First-principles data

With PBEsol, harmonic, we obtain for ZrZnIn2 (P4/mmm) (element: Zr) a one-dimensional root mean square displacement of zirconium atoms at 298 K (PBEsol) of 0.072 Å.